At the r2SCAN+rVV10 level, Bi3YLa2 (P-3m1) shows a density of states at the Fermi energy including spin-orbit interaction of 0.16 per eV per atom.
At the r²SCAN level, PtRhCo4 (Cmcm) shows a density of states at the Fermi energy including spin-orbit interaction of 0.70 per eV per atom and a cohesion energy calculated with SO coupling of 4.86 eV/atom.
At the r²SCAN level, LaNiIrAs2 (P4/nmm) shows a density of states at the Fermi energy including spin-orbit interaction of 0.50 per eV per atom.
At the r²SCAN level, In2Pt7Sr3 (R-3m) shows a density of states at the Fermi energy including spin-orbit interaction of 0.47 per eV per atom.
At the r2SCAN+rVV10 level, NiV2Te6 (C2/m) shows a density of states at the Fermi energy including spin-orbit interaction of 0.35 per eV per atom.
At the r²SCAN level, Pt3TaCa2Ge4 (P-4m2) shows a density of states at the Fermi energy including spin-orbit interaction of 0.37 per eV per atom.
At the r²SCAN level, Mg3Pd2Pt2 (C2/m) shows a density of states at the Fermi energy including spin-orbit interaction of 0.39 per eV per atom.
According to r²SCAN, ZnAu6Mn (C2/m) has a density of states at the Fermi energy including spin-orbit interaction of 0.34 per eV per atom.
At the r²SCAN level, Pt4NiMg5 (P4/mmm) shows a density of states at the Fermi energy including spin-orbit interaction of 0.23 per eV per atom and a cohesion energy calculated with SO coupling of 4.08 eV/atom.
According to r²SCAN, In7Ir2Y (I4/mmm) has a density of states at the Fermi energy including spin-orbit interaction of 0.47 per eV per atom.
At the r²SCAN level, UNpGa (P-1) shows a density of states at the Fermi energy including spin-orbit interaction of 1.38 per eV per atom.
According to r²SCAN, Sn8MgSr2 (P4/mmm) has a density of states at the Fermi energy including spin-orbit interaction of 0.56 per eV per atom.